{"compound": "Cu5LiAs2Se8", "space_group": "P-4", "system": "(102) slab", "method": "RPBE", "remark": "on the Cu3AsSe4 side of (102), next to As and Se", "RPBE dissociative adsorption energy of O2 (adjacent fragments) [eV]": -1.30}
{"compound": "Pd2NiTc3", "space_group": "P21/m", "system": "(010) slab", "method": "RPBE", "remark": "on (010), next to Tc", "RPBE dissociative adsorption energy of O2 (adjacent fragments) [eV]": -3.87}